First-principles data

| crystal | case | functional | remark | result |
|---|---|---|---|---|
| near-interfacial B_Si defect with H incorporated in SiO2-on-Si(001) | located in Si, interface 1 at a distance of 7.8 Å | TASK | one site in one model; one charge is only metastable; the same calculation in HSE06 missed its lab check | thermodynamic transition level ε(0/-1) relative to the Si valence band maximum 1.20 eV |
| a regular Si-Si bond with added H and OH near the interface of Si4O5N2 on Si(001) | 0.1 Å into the amorphous Si4O5N2 from interface 2 | HSE06 | one site in one model; a metastable level; a lower structure may be missing; its depth differs with its charge; this method missed its lab check | thermodynamic transition level ε(+2/+1) relative to the Si valence band maximum 0.09 eV |
| H-decorated V_Si near the Si3N4/Si(001) interface | located in Si, interface 1 at a distance of 3.8 Å | HISS | one site in one model; the passivant doesn't stay bonded at the defect; includes a wider rearrangement of the stack; its rebonding leaves an atom further out short of a bond; the same calculation in HSE06 missed its lab check | thermodynamic transition level ε(+2/+1) relative to the Si valence band maximum 0.01 eV |
| O vacancy near the interface of HfO2/SiO2 on Si(001) (model 2) | 2.0 Å into the amorphous HfO2 from interface 3, the second SiO2/HfO2 interface, bonded to 3 hafnium atoms | HISS | one site in one model; a metastable level in HSE06; a nearby site is lower; a lower state of another sort isn't counted; the same calculation in HSE06 missed its lab check | thermodynamic transition level ε(+1/0) relative to the Si valence band maximum 0.89 eV |
| vacant O site with S introduced at the defect near the boundary between HfO2 and (001)-oriented Si | 0.3 Å from the upper (001) face of Si, interface 1, into amorphous HfO2 | HSE06 | one site in one model; a metastable level; includes a wider rearrangement of the stack; this method missed its lab check | thermodynamic transition level ε(+2/+1) relative to the Si valence band maximum 1.12 eV |
| interstitial H near the interface of Si2N2O on Si(001) | 5.6 Å into the Si from interface 1, bonded to 2 Si at charge +1, bonded to 1 Si at charge -1 | HSE06 | one site in one model; its depth differs with its charge; this method missed its lab check | thermodynamic transition level ε(+1/-1) relative to the Si valence band maximum 0.81 eV; (+1/-1) charge transition level below the CBM of Si 0.32 eV; thermodynamic transition level ε(+1/-1) relative to the valence band maximum of amorphous Si2N2O 2.29 eV; E_C − E_t (+1/-1, a-Si2N2O) 2.71 eV |
| interstitial O near the interface of Hf0.5Zr0.5O2/SiO2 on Si(001) | 0.6 Å into the Si from interface 1, the upper (001) face of Si against SiO2, bonded to 2 Si at charge 0, bonded to 2 Si at charge -2 | HISS | one site in one model; one charge is only metastable; its rebonding leaves an atom further out short of a bond; the defect moves or rebonds away from this site; not converged with the cell's size; its depth differs with its charge; the same calculation in HSE06 missed its lab check | thermodynamic transition level ε(0/-1) relative to the Si valence band maximum 2.26 eV; thermodynamic transition level ε(0/-2) relative to the Si valence band maximum 1.72 eV |